First-principles data

We ran harmonic transition-state theory on optB88-vdW//rev-vdW-DF2 on the reaction SiH3CH3* → CH3* + SiH3* on Si-terminated NbSi2(10-12) precovered with 7.8 CH3 per nm² (simulation cell of 1.53 nm² in the surface plane) (remark: the same calculation in rev-vdW-DF2 missed its lab check on clean surfaces' barriers; the barrier may be far too high, as the path may not begin at the reactant's lowest pose; the surface itself rearranges; the layer rearranges into a higher form than its reference, and a lower one may exist; may include a further rebuilding of the surface; only an estimate, as no saddle converged) and found that its log₁₀ of the reaction probability per gas-surface collision at 300 °C, without blocking by the layer is -17.2.
When the reaction CH3OH* + F* → CH3O* + HF* on Ru(0001) precovered with 11.8 F per nm² (1.02 nm² cell) is calculated with optB88-vdW//rev-vdW-DF2 (remark: the same calculation in rev-vdW-DF2 missed its lab check on clean surfaces' barriers; only an estimate, as no saddle converged), the ETS − EIS, with the reactants adsorbed separately as the initial state is 0.98 eV.
When Sn at the coincidence interface of Rh(111) with N-terminated TiN(111) (one solute atom per 1.00 nm², matched at 16:13 surface cells, rotated by 13.9°, TiN strained by -0.4% and -0.4%) is calculated with RPBE (remark: the same calculation in r2SCAN missed its lab check; an idealized interface, with no sites tried inside the TiN), the Rice-Wang change in work of separation per solute atom, solute on the Rh fracture surface (negative if embrittling) is -1.14 eV.
When the band of the O-H stretch of hydrogen-bonded OH bonded to Si (one mode per cell) at the reacting site after the step O-H* + O-HfI3* → (O)2HfI2* + HI (earlier: HfI4 binds at O-H and loses I as HI) on SiO2 (amorphous, surface OH: 4.1 nm⁻²) (lateral cell size 1.5 nm²) is calculated with DFT (PBEsol) (remark: not checked against measurements; one small patch, and a learned potential made the glass; the product may have lower forms; rough, from few k-points), the IR intensity per cell summed over both in-plane directions is 1900 km/mol.
When an O atom (bonded to 4 In at 2.14 to 2.15 Å) in amorphous In-Ga mixed oxide with a molar In-to-Ga ratio of 3:1 (pristine, quenched model 6) is calculated with r2SCAN meta-GGA (remark: such values missed their lab check; a learned potential made the glass), the C_Q(¹⁷O) is -2.01 MHz and the electric-field-gradient (EFG) asymmetry η is 0.80.
When Na on Os's site in OsAl in Pm-3m (rich limits set by the pure elements or spontaneous vacancies, ignoring other compounds) is calculated with RPBE on r²SCAN geometries (remark: not checked against measurements), the dissolution energy of Na from bulk Na (Os-rich) is 2.29 eV and the dissolution energy of Na from bulk Na (Al-rich) is 1.57 eV.
When the recoil ejection of F from the surface of rearranged form of bare monoclinic HfO2(001), then modified (O replaced by 2 F: 5.7 per nm²) (kick along the outward normal to the F atom, which has 1 F-Hf bond to the surface and is outermost, 1.06 nm² cell at 0 K) is calculated with r²SCAN molecular dynamics (remark: not checked against measurements; the fragment may still share charge with the slab where its flight was stopped), the Eth for recoil ejection is 7.82 eV and the minimum recoil energy for ejection over the removal energy at frozen geometry is 1.07.
We ran RPBE//rev-vdW-DF2 on the reaction Ir(cod)(Cp)* → Ir(Cp)* + cod* on Ir(111) precovered with 5.6 CO per nm² (1.61 nm² cell, cod: 1,5-cyclooctadiene) (remark: the barrier may be too high, as the path starts above the reactants' lowest state; DFT didn't follow the whole path; the reactant is unbound in this method, so this means little) and found that its transition-state energy relative to the adsorbed reactant is 3.02 eV.
We ran r2SCAN meta-GGA on interstitial H near the interface of HfO2 on In-terminated InP(001) (4.5 Å into the InP from interface 2, the lower cation-terminated (001) face of InP against HfO2, bonded to 1 H at charge +1, bonded to 1 In at charge -1) (remark: one site in one model; a metastable level in HSE06; its depth differs with its charge; the same calculation in HSE06 missed its lab check) and found that its defect transition level (0/-1) above EV of InP is 0.65 eV.
When RhCl(CO)2* → Rh(CO)2* + Cl* on Rh(211) precovered with 7.5 NH/nm² (simulation cell of 1.07 nm² in the surface plane) is calculated with r²SCAN+rVV10//rev-vdW-DF2 (remark: the same calculation in rev-vdW-DF2 missed its lab check on clean surfaces' barriers; the layer rearranges into a higher form than its reference, and a lower one may exist; the slab's lower magnetic state isn't used), the saddle-point energy with respect to the gaseous reactant is -3.62 eV.
We ran HSE06 (relaxed in HSE06) on interstitial H in amorphous In2O3 (in cells of 150 atoms) (model 6 (150 atoms/cell)) (remark: a learned potential made the glass; not checked against measurements; the RPA puts such levels lower in energy) and found that its (+1/-1) CTL below the CBM (minimum-energy site for each charge, hydridic H only at -1) is -1.34 eV and its depth of the thermodynamic transition level ε(+1/-1) below the CBM, using the most stable site for each charge is -0.90 eV.
We ran PBEsol on HSE06 geometries on N on O's site next to N on O's site in rutile SnO2 in P42/mnm (charge -1, spin 1/2, about Cs symmetry, nucleus: Sn with 6 O at 2.04 to 2.07 Å, 4.7 Å from the atom with the most spin) (remark: the isotropic part lacks core polarization) and found that its ¹¹⁹Sn isotropic hyperfine parameter is 29.5 MHz and its ¹¹⁹Sn dipolar hyperfine coupling T (A∥ = a_iso + 2T) is 0.50 MHz.
When WF6 adsorbed on Ge(111), with one Cl on each top Ge atom (coverage 0.80 per nm², intact) is calculated with r²SCAN+rVV10 (remark: not checked against measurements), the adsorption energy, negative when adsorption is favourable is -0.21 eV.
When the scandium–boron complex (Sc_Ga–B_Ga) in GaN (most favourable atomic arrangement for each defect charge) is calculated with DD-r²SCAN (remark: not checked against measurements), the lowest of the three principal elastic dipole components, charge +1, Fermi level pinned to the VBM (positive = lattice dilation) is -6.7 eV, the second-largest principal value of the elastic dipole tensor Pij at q = +1 with the Fermi level at the valence band edge (positive sign for expansion) is -3.0 eV and the P_max(q = +1, EF = E_VBM), largest eigenvalue of the elastic dipole tensor (positive = expansion) is 8.8 eV.
We ran r²SCAN+rVV10 on the reaction Ti(NH3)* + NH3(g) → Ti(NH3)2* at a top Ti atom (originally bonded to 4 O and 2 F) on fluorinated anatase TiO2(101), with 10.3 F per nm² (1.16 nm² cell) (remark: not checked against measurements; a state may be metastable) and found that its reaction energy of the ligand's uptake is -0.77 eV.
We ran PBEsol on HSE06 geometries on the hydrogen–zirconium complex (H_i–Zr_La) in A-type La2O3 (charge +1, spin 1/2, about C1 symmetry, nucleus: La with 7 O at 2.34 to 2.84 Å, 4.78 Å from the atom with the most spin) (remark: this charge is never the stable one) and found that its N↑ − N↓ in the atom's Voronoi cell is 0.008 electrons.
When gaseous YCl2(OMe) (name: dichloro(methoxo)yttrium) is calculated with binary-encounter-Bethe (BEB) theory on G0W0 levels//ωB97X-D3(BJ) (remark: not checked against measurements), the ionization rate constant Kiz for Maxwellian electrons at Te = 2 eV is 3.7e-16 m³/s, the ionization rate constant Kiz for Maxwellian electrons at Te = 3 eV is 3.4e-15 m³/s, the ionization rate constant Kiz for Maxwellian electrons at Te = 5 eV is 2.3e-14 m³/s and the ionization rate constant Kiz for Maxwellian electrons at Te = 10 eV is 1.2e-13 m³/s.
When diffusion of the pair of substitutional Ni and a vacancy on Ru sites in bulk CsCl-type RuAl is calculated with RPBE (remark: not checked against measurements), the migration activation energy is 2.01 eV.
We ran HSE06 hybrid DFT on cobalt replacing hafnium in zircon-type HfSiO4 (total spin moment of 4 μB in the -1 charge state and 3 μB in the -2 charge state) (remark: such values missed their lab check) and found that its Franck–Condon shift dFC in charge state -1, from the geometry of charge state -2 is 0.97 eV, its Huang–Rhys factor on the q = -1 potential energy surface, starting from the q = -2 structure is 21, its effective vibrational energy ħΩ of the charge -1 state along the -1/-2 configuration coordinate is 37 meV, its Franck–Condon shift dFC in charge state -2, from the geometry of charge state -1 is 0.99 eV, its Huang–Rhys factor on the q = -2 potential energy surface, starting from the q = -1 structure is 24 and its effective vibrational energy ħΩ of the charge -2 state along the -1/-2 configuration coordinate is 33 meV.
When scandium replacing tungsten in WN in Pm-3m, no. 221 (rich limits from the elemental reference phases or the onset of spontaneous vacancy formation, neglecting secondary compound phases) is calculated with RPBE on r²SCAN geometries (remark: not checked against measurements), the dissolution energy of Sc from bulk Sc (W-rich) is -0.65 eV and the dissolution energy of Sc from bulk Sc (N-rich) is -1.12 eV.
We ran r²SCAN ΔSCF on r²SCAN+rVV10 geometries on a C atom (in C2H6N; bonded to 3 H and N; one of 2 alike) of reacted Hf(NMe2)4 (split into C6H17HfN3 (on N and Si), H (on N) and C2H6N (on Si)) on pristine β-Si3N4(10-10) (θ = 0.76 nm⁻²) (remark: its lab check passed, but had no case like this; other products may be lower) and found that its C 1s core ionization energy (relative to the vacuum level of the surface with no adsorbate, calibrated using one experimental peak) is 291.55 eV.
We ran r2SCAN meta-GGA on a Zn atom (bonded to 5 O; 3.52 Å from the defect) at an O vacancy holding two H (charge +2; as one H on metal and a hydroxyl; the missing O was bonded to 2 In, 1 Ga and 1 Zn; nearest metals Zn at 1.8 Å, Ga at 1.9 Å, In at 2.8 Å, In at 2.8 Å and In at 3.2 Å) in amorphous mixed oxide of indium, gallium and zinc in the atomic proportions 3:2:1 (remark: not checked against measurements; a learned potential made the glass; without the cell's charged background, about 0.2 eV higher per unit of positive charge; with the core hole its sign may differ) and found that its initial-state zinc 1s core-electron binding energy minus its mean value in the film without defects is -0.29 eV and its Zn 1s binding energy shift in the initial-state approximation, relative to the same atom without the defect is 0.05 eV.
When an O atom (bonded to 1 In, 2 Ga and 1 Zn; to 1 In, 1 Ga and 1 Zn without the defect; 2.67 Å from the defect) at an O vacancy with one H 4.0 Å away (charge +1; as H on metal; the missing O was bonded to 1 In and 2 Zn; the metals nearest to the vacant site are Zn at 1.8 Å, In at 2.2 Å, Zn at 2.3 Å, In at 2.8 Å and Ga at 3.1 Å) in a-InGaZnO4 obtained at a quenching rate of 270 K ps⁻¹ is calculated with r2SCAN meta-GGA (remark: such values missed their lab check; a learned potential made the glass; includes a lasting rearrangement of the glass), the C_Q(¹⁷O) is -3.81 MHz and the electric-field-gradient (EFG) asymmetry η is 0.70.
When the reaction Sc(OCH3)* + F* + CH3OH(g) → Sc(OCH3)2* + HF(g) at a top Sc atom (originally bonded to 6 F) on ScF3(100) at its sixfold site (1.62 nm² cell) is calculated with HSE06-D3(BJ)//r²SCAN+rVV10 (remark: not checked against measurements), the reaction energy of the ligand's uptake is 0.47 eV.
When Ba-substituted rocksalt CaO (4 Ba_Ca per 16-f.u. cell) (single SQS, zero stress, space group P1, pseudocubic axes with a ≤ b ≤ c) is calculated with r²SCAN+rVV10 (remark: not checked against measurements; includes local shifts around the defects), the average a-axis polar displacement of calcium atoms is 0.006 Å, the site-averaged Ca polar displacement δb is 0.037 Å, the mean polar off-centring of calcium along the c axis is 0.069 Å and the point-charge polarization with formal ionic charges is 9.4 μC/cm2.
We ran r2SCAN meta-GGA on Mg on W's site in amorphous Ta40W35Si25 (mean over sites) (remark: not checked against measurements; a learned potential made the glass; only 2 sites gave a value) and found that its formation energy of the substitutional atom, bulk Mg and W references is 0.78 eV.
When the gas-phase ion-pair formation e⁻ + ScCl2(OtBu) → ScCl2⁻ + OtBu⁺ (rearranged) + e⁻ is calculated with ωB97M-V//ωB97X-D3(BJ) (remark: not checked against measurements; unsure, as CCSD(T) disagrees), the thermochemical reaction threshold ΔE(0 K) is 9.38 eV.
When Rh2Si in Pnma (Co2Si-type structure, axes b < a < c, in shear on (101) along [010], other stresses relaxed) is calculated with r2SCAN meta-GGA, the minimum eigenvalue of the acoustic tensor at 10.5% shear strain is 14.2 GPa.
We ran r2SCAN meta-GGA on carbon substituting for oxygen near the interface of amorphous SiO2 on amorphous InGaZnO4 (a-SiO2 side of interface 1, d = 1.2 Å) (remark: one site in one model; one charge is only metastable; a nearby site is lower; a lower state of another sort isn't counted; includes a wider rearrangement of the stack; an unsure charge correction; the same calculation in HSE06 missed its lab check) and found that its (+4/+3) charge transition level above the a-InGaZnO4 VBM is 2.95 eV.
We ran RPBE//rev-vdW-DF2 on the reaction Cu(P(CH3)3)(acac)* → Cu(P(CH3)3)* + acac* on Al-terminated θ-CuAl2(001) precovered with 16.4 H per nm² (1.83 nm² cell, acac: acetylacetonate) (remark: the surface itself rearranges; the layer rearranges into a higher form than its reference, and a lower one may exist; may include a further rebuilding of the surface; the clean surface's value is doubtful; further bonds break past the saddle) and found that its change in transition-state energy from the clean surface, with both energies relative to the gas is 2.37 eV.
When Mg on Al's site next to Ti on Al's site in wurtzite AlN in P63mc (in its lowest form at each charge) is calculated with DD-r²SCAN (remark: not checked against measurements), the ΔV_rel (q = -1, EF = EV) is 9.7 Å^3, the relaxation volume for q = -1, EF at the CBM is 2.7 Å^3, the linear strain dependence of the formation energy under in-plane biaxial tension on (001), defect charge -1, Fermi level pinned at the valence band edge is -390 meV/%, the rate of change of the formation energy with uniaxial-stress tensile strain along [100], q = -1, Fermi energy at the valence band edge, lowest value over orientations is -142 meV/% and the strain coefficient of the formation energy (tension positive) for uniaxial loading along [100] with free lateral relaxation, most positive over orientations, charge -1, Fermi level at EV is -133 meV/%.
When fluorine in-diffusion at the Ru/Si-terminated CsCl-type RuSi(110) surface (the most weakly bound atom of an adsorbed layer of 5.5 F atoms/nm² (4 per cell), with the others left on the surface, from its most stable site on the surface to that 2.15 to 4.3 Å deep) is calculated with r²SCAN+rVV10 + harmonic transition-state theory on rescaled rev-vdW-DF2 geometries and vibrations (remark: not checked against measurements; metastable, as a structure with another adatom moved lies lower; a lower route may have been missed; a lower minimum on the outer side makes the barrier from there higher; the saddle leads to a state with a displaced host atom; the saddle leads to a state with another adatom moved), the log₁₀[k(200 °C)/s⁻¹] is -41.3, the log₁₀[k(300 °C)/s⁻¹] is -32.0 and the log₁₀[k(400 °C)/s⁻¹] is -25.5.